First-principles data

rhombohedral Pt₃Se₂ (space group R32) | r2SCAN | density of states within about 0.2 eV of the Fermi level 0.368 states/eV per atom | Drude plasma energy (mean over directions) 3.501 eV | Drude plasma energy (in the basal plane) 3.308 eV | Drude plasma energy (along c) 3.858 eV | resistivity times mean free path, ρλ (mean over directions) 19.64 10⁻¹⁶ Ω m² | resistivity times mean free path, ρλ (in the basal plane) 21.65 10⁻¹⁶ Ω m²
monoclinic YB₂ (space group C2/m), lattice fixed to that of YC₂ | PBEsol | density of states within about 0.2 eV of the Fermi level 0.332 states/eV per atom | Drude plasma energy (mean over directions) 4.279 eV | resistivity times mean free path, ρλ (mean over directions) 15.38 10⁻¹⁶ Ω m²
trigonal In₃NAsSb (space group P3m1), under uniaxial strain of -1% in the [11̄00] direction | PBEsol | density of states within about 0.2 eV of the Fermi level 0.194 states/eV per atom | resistivity times mean free path, ρλ (mean over directions) 59.60 10⁻¹⁶ Ω m² | energy relative to the unstrained cell 0.221 meV/atom | uniaxial stress, positive in tension -0.360 GPa
Nb2Al (space group Fmmm) | r²SCAN+SOC | density of states within about 0.2 eV of the Fermi level 0.731 states/eV per atom | mean Fermi velocity 4.481 10⁵ m/s
orthorhombic VPd₂ (space group Immm) | PBEsol | density of states within about 0.2 eV of the Fermi level 0.822 states/eV per atom | mean Fermi velocity 4.033 10⁵ m/s
3R-NbS₂ | r²SCAN+D3(BJ) | density of states within about 0.2 eV of the Fermi level 0.924 states/eV per atom | mean Fermi velocity 2.184 10⁵ m/s
cubic ScRhNiCd (space group F4̄3m) | PBEsol | density of states within about 0.2 eV of the Fermi level 0.588 states/eV per atom | mean Fermi velocity 3.483 10⁵ m/s
LiPdP (space group F-43m) | SCAN | density of states within about 0.2 eV of the Fermi level 0.502 states/eV per atom | mean Fermi velocity 7.487 10⁵ m/s
rhombohedral BaPdCuGa (space group R3m) | LDA | density of states within about 0.2 eV of the Fermi level 0.622 states/eV per atom | mean Fermi velocity 4.887 10⁵ m/s
Sc3Sb2Se (space group P-3m1), on the lattice of Y3Sb2Se | HSE12s+SOC (remark: doubtful: the k-mesh, or the interpolation on it, may be too coarse) | density of states within about 0.2 eV of the Fermi level 0.411 states/eV per atom
hexagonal ScTe (space group P6₃/mmc), +1.6% biaxial strain parallel to (0001), zero out-of-plane strain | r²SCAN+SOC | density of states within about 0.2 eV of the Fermi level 0.630 states/eV per atom | energy relative to the unstrained cell 5.682 meV/atom | mean in-plane stress, positive in tension 2.154 GPa
ZnPbBi2 (space group I-42d) | vdW-DF-cx | density of states within about 0.2 eV of the Fermi level 0.219 states/eV per atom